NbMo6 [R-3m] by HSE12s => average DOS within approximately ±0.2 eV of the Fermi level 0.367 states/eV per atom
Ti2ZnGa [P4/mmm] by MS-B86bl => average DOS within approximately ±0.2 eV of the Fermi level 0.847 states/eV per atom, mean magnitude of the group velocity on the Fermi surface 2.869 10⁵ m/s
Sc4AsSb2Bi [P2/m], -2.4% biaxial strain in the (001) plane by DFT (PBEsol) => average DOS within approximately ±0.2 eV of the Fermi level 0.202 states/eV per atom, strain energy 8.968 meV/atom, direction-averaged in-plane stress σip (positive for tension) -2.593 GPa
TaNb2C [P63/mmc] by WC => average DOS within approximately ±0.2 eV of the Fermi level 0.947 states/eV per atom
Cu2Al3 [P-3m1] by HSE06 hybrid DFT => average DOS within approximately ±0.2 eV of the Fermi level 0.195 states/eV per atom
MgHf3As4 [Pm-3m] by WC => average DOS within approximately ±0.2 eV of the Fermi level 0.310 states/eV per atom
Ta2VPt [P4/mmm] by rev-vdW-DF2 => average DOS within approximately ±0.2 eV of the Fermi level 0.923 states/eV per atom, mean magnitude of the group velocity on the Fermi surface 3.573 10⁵ m/s
Li2CdIn [F-43m] by WC => average DOS within approximately ±0.2 eV of the Fermi level 0.261 states/eV per atom, mean magnitude of the group velocity on the Fermi surface 10.73 10⁵ m/s